Within DFT (r2SCAN), CdAsP in I212121 is found to have a heat of formation of -0.14 eV per atom.

InGa2AlSb4 in Aem2 was studied in DFT-PBEsol, where its heat of formation equals -0.10 eV per atom.

LaCsSeTe in R3m was studied in PET-OMat-S (machine-learned potential), where its heat of formation equals -1.65 eV per atom.

BaSrSc4O8 in P-31m was studied in DFT-PBEsol, where its heat of formation equals -3.27 eV per atom.

NbNiSi in P4/nmm was studied in vdW-DF-cx (remark: doubtful: it includes the strain energy of another functional's geometry), where its heat of formation equals -0.71 eV per atom.

RuPd3Pt2Si3 in Amm2 was studied in BEEF-vdW, where its heat of formation equals -0.58 eV per atom.

SnIn2GeP4 in Fmm2 was studied in WC (remark: doubtful: it includes the strain energy of another functional's geometry), where its heat of formation equals -0.04 eV per atom.

Zr2PtIr3Si4 in P-4m2 was studied in hybrid DFT (HSE06), where its heat of formation equals -1.09 eV per atom.

Within r²SCAN+D3(BJ), In5AlN3As3 in P3m1 (remark: doubtful: it includes the strain energy of another functional's geometry) is found to have a heat of formation of -0.04 eV per atom.

Within hybrid DFT (HSE06), Ca2Pb3O8 in C2/m is found to have a heat of formation of -1.56 eV per atom.

Within DFT-PBEsol, Au2CuGa in P4/mmm is found to have a heat of formation of -0.12 eV per atom.

Hf3W2Se9Te in P3m1 was studied in DFT (r2SCAN) (remark: doubtful: it includes the strain energy of another functional's geometry), where its heat of formation equals -0.96 eV per atom.

Within PBEsol+D3, In2Al2As3Sb in Fmm2 (remark: doubtful: it includes the strain energy of another functional's geometry) is found to have a heat of formation of -0.23 eV per atom.

Within hybrid DFT (HSE06), SrTiV2O8 in C2/m is found to have a heat of formation of -2.87 eV per atom.

ReW2S6 in Cm was studied in r²SCAN+D3(BJ), where its heat of formation equals -0.77 eV per atom.

Within MACE-MPA-0 (machine-learned potential), Mn8C in Fm-3m is found to have a heat of formation of -0.05 eV per atom.

Within DFT (r2SCAN), H8Co3P2O12 in P21/c is found to have a heat of formation of -1.50 eV per atom.

CsSnBiBr6 in P-31c was studied in DFT (r2SCAN), where its heat of formation equals -1.24 eV per atom.

Ti4Rh4Sb3As in P-43m was studied in SevenNet-l3i5 (machine-learned potential), where its heat of formation equals -0.80 eV per atom.

Within DFT-PBEsol, BaRu2AsP in I4mm is found to have a heat of formation of -0.85 eV per atom.

NaCuCoTeSe in P3m1 was studied in SOGGA (remark: doubtful: it includes the strain energy of another functional's geometry), where its heat of formation equals -0.23 eV per atom.

Within DFT-PBEsol, RhPdIn2 in P4/mmm (starting from P4/mmm structure 2) is found to have a heat of formation of -0.47 eV per atom.

Within SOGGA, Cu2Ag6In in Immm (remark: doubtful: it includes the strain energy of another functional's geometry) is found to have a heat of formation of 0.04 eV per atom.

Fe2Ni12GaSn in I4/mmm was studied in DFT (r2SCAN) (remark: doubtful: it includes the strain energy of another functional's geometry), where its heat of formation equals -0.15 eV per atom.